First-principles data

amorphous In-Ga-Zn oxide (In:Ga:Zn = 3:1:1), O atom (bonded to 3 In and 1 Ga; 3.94 Å from the defect) at interstitial H (charge -1; as H on metal; nearest metals In at 1.8 Å, In at 2.0 Å, Ga at 3.2 Å, Zn at 3.3 Å and Ga at 3.5 Å) by DFT-r2SCAN (remark: not checked against measurements; a learned potential made the glass; usually not the lowest form at this charge; without the cell's charged background, about 0.2 eV higher per unit of positive charge; with the core hole its sign may differ) -> initial-state ΔBE(O 1s) vs. the O mean in the defect-free film 0.49 eV, initial-state O 1s core-level binding energy shift relative to the same atom in the defect-free structure -0.03 eV
α-alumina in R-3c, #167, zinc–zinc complex (Zn_Al–Zn_Al), charge -1, spin 1/2, about C1 symmetry, nucleus: O with 3 Al at 1.82 to 1.92 Å and 1 Zn at 1.95 Å, 2.65 Å from the atom with the most spin by DFT-HSE06 (remark: HSE06, which gave the structure, may spread the hole too far) -> ¹⁷O A-tensor eigenvalue of smallest magnitude 1.32 MHz, principal component of A(¹⁷O) with the second-largest magnitude 1.47 MHz, ¹⁷O principal hyperfine coupling constant (largest in magnitude) -14.6 MHz, core spin-polarisation contribution to A_iso(¹⁷O) 4.14 MHz
reaction of NH2OH, via its O atom, with the SiO2 cluster model SiF3-OSiH3 that breaks the Si–O bond in aqueous solution, associative pathway, 3 additional explicit waters, etchant concentration 1 mol/L by ωB97M-V/SMD//B3LYP-D4 (remark: this method missed its lab check; in ωB97M-V/SMD it lies below a neighboring minimum, so is no barrier from that side) -> G(TS4) − G(separated reactants) at 25 °C (TS4 involving 2 H transfers) 16.6 kJ/mol, relative Gibbs energy of TS5 (H transfer, 25 °C, separated reactants = 0) 14.1 kJ/mol
gas-phase dissociative electron attachment e⁻ + SiH(NMe2)3 → Si(NMe2)3⁻ + H by CCSD(T)//ωB97X-D3(BJ) (remark: not checked against measurements) -> thermodynamic threshold (T = 0 K) 2.94 eV